First-principles data

crystal  space group  theory  density of electronic states g(E) within roughly 0.2 eV on either side of the Fermi level [states/eV per atom]
InAgCa  I4/mmm  rMS-RPBEl  0.371